First-principles data

Compound  Method  Remark  Result
Y(0001) coating on β-YF3-type YF3(010)  r2SCAN+rVV10  this method failed a lab check: a work of adhesion's change between two substrates  work of separation 0.900 J/m²; work of adhesion (at most twice the metal's surface energy) 0.898 J/m²; contact angle 105 degrees
P3221 SiO2(01-11) on Pmc21 ScAlN2(110) [wurtzite (10-10)]  r2SCAN+rVV10  -  work of separation 2.00 J/m²; shortest distance across 1.70 Å; interface dipole 0.718 eV